## gaseous GeN, name: germanium mononitride
r²SCAN-D4//ωB97X-D3(BJ) results
remark: not checked against measurements
adiabatic ionization energy: 9.41 eV
vertical electron affinity: 2.70 eV
adiabatic electron affinity: 2.74 eV
anion vertical detachment energy: 2.67 eV

## gaseous GeF3Br, name: bromotrifluorogermane
PBE0-D3(BJ)//ωB97X-D3(BJ) results
remark: not checked against measurements
adiabatic ionization energy: 11.68 eV
vertical electron affinity: 0.55 eV
adiabatic electron affinity: 1.92 eV
anion vertical detachment energy: 3.69 eV